{"formula": "Ga3BNP3", "sg": "Cm", "case": "on the lattice of Ga3BNAs3", "xc": "MACE-MPA-0 (machine-learned potential)", "lowest optical phonon frequency at Γ (imaginary shown as negative) [cm^-1]": 54.97}